First-principles data

At the SevenNet-0+D3(BJ) (machine-learned potential) level, trigonal Pb3SrNb2O9 (P-3m1) (cell parameters taken from Ba3SrNb2O9) (remark: without LO-TO splitting) shows a highest Γ-point phonon frequency of 819 cm⁻¹. According to r²SCAN, hexagonal SrCaNI (P63mc) has an electron band mass of 0.68 m₀.